Within r2SCAN+D3(BJ)-ATM, ordered In0.75Ga0.25Se (Cm) is found to have an electron effective mass m* of 0.13 m0. Within optB88-vdW, ZnCdTe2 (P3m1) (-0.75% uniaxial strain along [11-20]) is found to have an electron effective mass m* of 0.06 m0. Within r2SCAN+D3(BJ), ZnSnO2 (P4mm) is found to have an electron effective mass m* of 0.53 m0. Hf2SnO6 (P-3m1) was studied in DFT-PBEsol, where its electron effective mass m* equals 0.58 m0. Sc3Al2N5 (Immm) (-0.5% biaxial strain in the (001) plane) was studied in DFT-PBEsol, where its electron effective mass m* equals 0.30 m0. Within PBE+D3, Ge3Si3N8 (Pm) (+1% biaxial strain in the (010) plane) is found to have an electron effective mass m* of 0.42 m0. Within DFT (LDA), SnGe3O8 (C2/m) (+0.5% uniaxial strain along [001]) is found to have an electron effective mass m* of 0.23 m0. W2Mo2SeTe7 (Pm) was studied in GLLB-SC (remark: doubtful), where its electron effective mass m* equals 0.56 m0.